First-principles data

Cu$_{2}$InAlO$_{4}$ (P$\bar{6}$m2, #187), +2% strain applied along the [0001] axis by DFT (PBEsol) -> calculated E$_{g}$ 0.35 eV
wurtzite MgTe, biaxial ε$_{∥}$ = +0.75%, (0001) plane by HSE06@PBE -> calculated E$_{g}$ 3.05 eV; vs observed: unstrained MgTe (β, wurtzite, P63mc): band gap = 3.49 eV (direct)